First-principles data

amorphous HfO2 with 6.7×10¹⁴ OH/cm², reaction C4H11O3Si* + H* → Si(nBu)(OH)3 at a full inhibitor layer of butyltrihydroxysilane (bound by Si(nBu)(OH)3 + OH* → SiC4H11O3* + H2O; 4.2 per nm²), simulation cell cross-section 1.19 nm² / transition-state theory on ωB97M-V//r2SCAN+rVV10 (remark: r2SCAN+rVV10 missed its lab check on layers' densities and losses; one patch of a glass that a learned potential made; the loss may only thin the layer; the reference surface relaxed to a lower form) / log10 of the net turnover frequency in s⁻¹ at 150 °C, neglecting competing reactions: -9.5 / log10 of the net turnover frequency in s⁻¹ at 250 °C, neglecting competing reactions: -3.6 / log10 of the net turnover frequency in s⁻¹ at 350 °C, neglecting competing reactions: 0.4 / log10 of the net turnover frequency in s⁻¹ at 450 °C, neglecting competing reactions: 3.3